Simulation summary

Formula, Symmetry, Case, Theory, Néel temperature TN from a fit to the energies of magnetic orderings [K]
MnTcO3, "R32, rhombohedral", transition: Néel, "r2SCAN+U fit to orders, Monte Carlo", 436